Ga₂CuMn (space group P4/mmm) by WC -> atomic volume 13.1 Å³/atom
AlB3As4 (space group R3m) by r²SCAN -> atomic volume 15.9 Å³/atom